Calculated properties

manganese tin fluoride (MnSn2F6) [C2/c] was studied in r2SCAN+U, where its energy above the hull (EAH) equals 47 meV per atom, its mass per unit volume equals 4.15 g/cc and its formation energy with SOC equals -2.544 eV per atom.
Within r2SCAN meta-GGA, Ag5MnSe5 [C2/m] is found to have a total magnetic moment per atom of 0.0 μ_B/atom.